Calculated properties

r2SCAN run on Rh₂ZnGe(100) surface (Fm3̄m, No. 225), outermost layer a half-occupied layer of ZnGe, subsurface 2 Rh finished: surface energy per unit area = 1.55 J m-2
r2SCAN run on sulvanite Cu₃NbSe₄(110) surface, outermost layer a half-occupied layer of Cu₂Se₂, subsurface CuNbSe₂ finished: surface energy per unit area = 0.61 J m-2
r2SCAN run on L12 MnNi3 (Pm-3m), (110) surface, ending in half a plane of Ni over MnNi finished: surface energy per unit area = 2.47 J m-2
r2SCAN run on Sc2ZrO (P63/mmc), (10-10) surface, ending in Zr (out of Sc2Zr) over 2 Sc (out of Sc2Zr) and 2 O finished: surface energy per unit area = 1.37 J m-2
r2SCAN+rVV10 run on BaMg₂Bi₂(001) surface (I4/mmm, No. 139), outermost layer a half-occupied layer of Ba, subsurface Bi finished: surface energy per unit area = 0.54 J m-2
r2SCAN+rVV10 run on Sc₂Te₃(102̄) surface (P2₁/m, No. 11), outermost layer Te, subsurface ScTe finished: surface energy per unit area = 0.53 J m-2
r2SCAN+rVV10 run on Sn5TeSe4 (I4), (100) surface, ending in Se over Sn finished: surface energy per unit area = 0.35 J m-2
r2SCAN+rVV10 run on CsSnSe3 (P-1), (11-1) surface, ending in Se over Se and SnSe finished: surface energy per unit area = 0.26 J m-2
r2SCAN run on CuHPO4 (R-3), (10-11) surface, ending in CuHO2 over O and O finished: surface energy per unit area = 0.61 J m-2
r2SCAN run on Tb₂MgGe₂(100) surface (P4/mbm, No. 127), outermost layer a half-occupied layer of Mg, subsurface Ge finished: surface energy per unit area = 1.29 J m-2
r2SCAN run on Y₄ZrN₅(100) surface (I4/m, No. 87), outermost layer a half-occupied layer of ZrN, subsurface YN finished: surface energy per unit area = 1.74 J m-2
r2SCAN run on UCuGa(0001) surface (P6₃/mmc, No. 194), outermost layer a half-occupied layer of U, subsurface CuGa finished: surface energy per unit area = 1.39 J m-2
r2SCAN+U run on Ba₂CoGe₂O₇(100) surface (P4̄2₁m, No. 113), outermost layer a half-occupied layer of CoO, subsurface O finished: surface energy per unit area = 1.09 J m-2
r2SCAN run on Y₅Al₃C₄(110) surface (P4/mbm, No. 127), outermost layer a half-occupied layer of Al, subsurface Al finished: surface energy per unit area = 1.37 J m-2
r2SCAN run on Sr₃CrN₃(101̄1) surface (P6₃/m, No. 176), outermost layer Sr, subsurface Sr and N finished: surface energy per unit area = 0.82 J m-2
r2SCAN+rVV10 run on Ba6BiSe4 (Cmcm), (100) surface, ending in Ba6BiSe4 over Ba6BiSe4 finished: surface energy per unit area = 0.72 J m-2